Q: What does GGA-PBE give for YScAl2N4 [Cmmm] (remark: doubtful: the cell and its end members may not have kept one structure)?
A: The energy of mixing from YSc3N4 and YAl3N4 in the Cmmm structure is 161.1 meV/atom.